Formula, Symmetry, Case, Theory, Remark, Result
reaction Ru(dmbd)(CO)3* + O* → Ru(CO)3* + CH3C(CH2)C(CH3)CH2O* on Ru(10-15), -, "dmbd: 2,3-dimethylbutadiene", r2SCAN+rVV10//rev-vdW-DF2, this method puts whole depositions too far uphill, ΔrE for separately adsorbed species -0.41 eV
Zr5Sb3As, "P63/mcm, no. 193", r2SCAN structure, LAK + Boltzmann transport with a constant mean free path, not checked against measurements, "[ρ(B) − ρ(0)]/ρ(0) (orbital, B ⊥ J, mean of three axes, Bλ = 100 T nm) 4.6 %; [ρ(B) − ρ(0)]/ρ(0) (orbital, B ⊥ J, mean of three axes, Bλ = 1000 T nm) 98 %; longitudinal orbital MR (three-axis average, field × mean free path = 100 T nm) 2.8 %; longitudinal orbital MR (three-axis average, field × mean free path = 1000 T nm) 34 %"
reaction of aqueous HF plus H3O⁺ that breaks the Ti–N bond in a Ti(OH)3-NHTi(OH)3 cluster representing the oxidized surface of titanium nitride, -, "3 further explicit waters, etchant at 1 mol/L, its parts already together, a path on which the metal first binds the new group", ωB97M-V/SMD//B3LYP-D4, "this method missed its lab check; the metal has fewer neighbors than in many solids, so may react far more easily than its film; the metal may hold too few waters; ωB97M-V's barriers on metals are below measured ones; forms with a further bridge, which can be much lower, were left out", "activation free energy at 25 °C (largest rise from the reactants or any earlier minimum) 20.9 kJ/mol; log10 k (Eyring, per bond, k in s⁻¹, 25 °C, 1 M preassociated etchant) 9.1"
adsorbed CCOH on Rh(211), -, -, optB88-vdW//rev-vdW-DF2, the same calculation in rev-vdW-DF2 missed its lab check, "formation energy referenced to gas-phase CH4, H2O and H2 2.14 eV"
tetragonal Mn-doped PbTiO3 with the Mn_Ti–V_O pair sitting at its 180° (100) domain wall, -, "with a and b clamped to SrTiO3, charge 0, defect at (0.5, 0.5, 0.5) and (0.5, 0, 0.5) of the non-polar parent's cell, one defect per 65 Å² of wall, wall moving held flat", PBEsol on r2SCAN+rVV10 geometries, not checked against measurements, "energy barrier for the domain wall to step through the defect in the easier direction 0.112 eV; activation energy for the domain wall to step through the defect (harder direction) 0.113 eV; overall energy barrier for the domain wall to pass the defect, easier direction 0.733 eV; maximum cumulative energy rise as the domain wall passes the defect, harder direction 0.734 eV; Eb of the pristine domain wall (same wall area) 0.317 eV"
amorphous SiO2 surface with an OH density of 4.1 nm⁻², -, "reaction [C7H17NO2Si]H* + MoCl5 → [C7H17NO2Si]MoCl4* + HCl at a full inhibitor layer of (3-aminopropyl)triethoxysilane (bound by APTES + H* → SiC7H18NO2* + C2H6O; 1.4 per nm²), less one molecule per cell,, 1.45 nm² cell", rev-vdW-DF2//r2SCAN+rVV10, not checked against measurements; one patch of a glass that a learned potential made; the separated products may be too high; the slab has a lower form, net reaction energy with reactants and products at infinite separation 0.04 eV
"polar orthorhombic (Pca21) ZrO2 with Gd on 3.12% of the cation sites, Sc on 3.12% of the cation sites and compensating vacancies on 1.56% of the O sites", -, "stress-free, one quasi-random Zr30GdScO63 cell", HSE, not checked against measurements; 4f levels left out, calculated electronic band gap (counting any defect levels) 5.02 eV
an N dangling bond (backed by two Si) near the interface of Si2N2O on Si(001), -, 4.6 Å into the amorphous Si2N2O from interface 1, TASK, one site in one model; shallow levels aren't counted, defect charge stable across the Si bandgap -1 e
an isolated pair of neutral Ne and Xe atoms, -, "lowest electronic state found, positive if the Xe end is positive", scalar-relativistic r2SCAN, -, electric dipole moment μ(r = 0.5 Å) -0.14 D; electric dipole moment μ(r = 0.6 Å) 4.11 D; electric dipole moment μ(r = 0.7 Å) 4.67 D; electric dipole moment μ(r = 0.8 Å) 2.24 D; electric dipole moment μ(r = 0.9 Å) 0.30 D; electric dipole moment μ(r = 1 Å) -0.82 D
first transition state in the aqueous cleavage of the Si-O bond of SiF3-OSO2OH (a cluster model of SiO2 in sulfuric acid) by F⁻, -, "3 further explicit waters, etchant at 1 mol/L, associative path; at this point: Si-F forms and H transfer", ωB97M-V/SMD//B3LYP-D4, -, bond order (Wiberg) of the Si–O linkage to the departing fragment 0.74; IAO-derived charge of the silicon center 2.10 e; leaving-oxygen IAO charge -0.96 e; bond order (Wiberg) of the nascent Si–F bond 0.12
amorphous phase of In-Ga-Zn-O with 2:1:2 cation stoichiometry, -, "O atom (bonded to 1 In and 2 Zn; 3.01 Å from the defect) at an O vacancy holding one H (charge +1; as H on metal; the missing O was bonded to 2 In and 2 Zn; nearest metals In at 2.1 Å, In at 2.3 Å, Zn at 2.5 Å, Zn at 3.1 Å and In at 3.7 Å)", r²SCAN, "not checked against measurements; a learned potential made the glass; without the cell's charged background, about 0.2 eV higher per unit of positive charge; with the core hole its sign may differ", "O 1s binding energy shift in the initial-state approximation, relative to the O mean in the pristine film -0.10 eV; O 1s binding energy shift in the initial-state approximation, relative to the same atom without the defect 0.00 eV"
RuAl (ruthenium aluminide), "Pm-3m, no. 221", "suspended (110)-oriented film, 1.05 nm in thickness,, 5 atomic layers, with 7.9 Cl atoms/nm² adsorbed in an ordered layer on the top face, 300 K, current along [1-10]", r²SCAN, "not checked against measurements; magnetic here, unlike the bulk, perhaps spuriously; functionals differ widely on its moments; the adsorbed atoms are so close that they probably repel and overlap", ballistic conductance per unit width G/W 10.2 G₀/nm; ballistic conductance per unit cross-sectional area 0.750 ×10¹⁵ S/m²; ballistic G/A as a fraction of the bulk value 0.551; electrical conductivity normalized to the bulk value for the same constant relaxation time 0.334; relative contribution of the majority spin channel to the total ballistic conductance 41 %; ballistic conductance relative to the clean film along the same crystal direction 0.818
"bare, unpassivated (100) MgO", -, "N atom (bonded to 2 C and Zr) of intact adsorbed Zr(NEtMe)4, coverage 0.71 per nm²", r2SCAN on r2SCAN+rVV10 geometries, -, ground-state Bader charge of N -1.27 e; Bader charge of N with the core hole (hole charge included) -1.21 e; Bader electron gain ΔN of the adsorbate in response to core ionization (overestimates the transferred charge) 0.16
isolated neutral Zn–Te diatomic system, -, "lowest electronic state found, spin-unrestricted", scalar-relativistic r2SCAN, "spin-contaminated, so the true ground state's may differ", net number of unpaired spins at a separation of 0.4 Å 0.00; net number of unpaired spins at a separation of 0.45 Å 0.00
Cu cluster with 2 atoms on Mo(110), -, "lowest form found, unreacted with the surface", r2SCAN+rVV10, this method missed its lab check, energy released per atom when isolated adatoms aggregate into the cluster (positive if exothermic) 0.14 eV; detachment energy of one atom to an isolated adatom 0.27 eV; formation energy per atom relative to the bulk metal 0.25 eV; Eb/n relative to isolated gas-phase atoms (positive = bound) 3.89 eV
a-Ga2O3, -, "O atom (bonded to 3 Ga; 3.52 Å from the defect) at interstitial H (charge -1; as H on metal; nearest metals Ga at 1.5 Å, Ga at 2.7 Å, Ga at 2.9 Å, Ga at 3.1 Å and Ga at 3.4 Å)", r²SCAN, "not checked against measurements; a learned potential made the glass; usually not the lowest form at this charge; without the cell's charged background, about 0.2 eV higher per unit of positive charge; with the core hole its sign may differ", "O 1s binding energy shift in the initial-state approximation, relative to the O mean in the pristine film -0.16 eV; O 1s binding energy shift in the initial-state approximation, relative to the same atom without the defect -0.03 eV"